Simulation summary

formula & symmetry & theory & result \\
\hline
CrBiLiO4 & P4322, No. 95 & DFT (r2SCAN) & largest spin moment on one atom 1.890 μB \\
SnNbSr2O6 & Fm-3m, No. 225 & DFT (r2SCAN) & volume 13 Å³ per atom \\